Simulation summary

rev-vdW-DF2 gives the elementary step SiCl4* → SiCl3* + Cl* on Mo3Si(110) (Si termination) with PF3 pre-adsorbed at 3.7 per nm² (supercell area of 1.35 nm²) (remark: a lower path may have been missed; DFT didn't follow the whole path) a length of the breaking Si-Cl bond in the transition state of 2.24 Å, a ν_imag of the transition state (magnitude, slab frozen) of 119 cm-1, a q_Bader(ads) at the TS of -0.20 e and a ZPE correction to Ea,fwd of -0.02 eV.
rev-vdW-DF2 gives SiCl4* dissociation into SiCl3* and Cl* on Si-terminated NbSi2(10-12) with 5.2 preadsorbed I atoms per nm² (supercell area of 1.53 nm²) (remark: the surface itself rearranges) a length of the breaking Si-Cl bond in the transition state of 2.14 Å, a ν_imag of the transition state (magnitude, slab frozen) of 81 cm-1, a q_Bader(ads) at the TS of -0.43 e and a ZPE correction to Ea,fwd of -0.02 eV.
rev-vdW-DF2 predicts that Si2Cl6(ads) → SiCl2SiCl3(ads) + Cl(ads) over Cl-precovered (5.2 per nm²) Ni/Si-terminated NiSi(111) (supercell area of 1.16 nm²) (remark: the barrier may be too high, as the path starts above the reactants' lowest state; the layer rearranges into a higher form than its reference, and a lower one may exist; the search may have missed a lower arrangement of the layer) has a length of the breaking Si-Cl bond in the transition state of 2.34 Å, a ν_imag of the transition state (magnitude, slab frozen) of 113 cm-1, a q_Bader(ads) at the TS of -0.24 e and a ZPE correction to Ea,fwd of -0.02 eV.